PET-OMAD-S (machine-learned potential) gives C1 Ge3 Si12 (Pm) an energy of mixing from GeSi3 and CSi3 in the R3m structure of 39.93 meV/atom.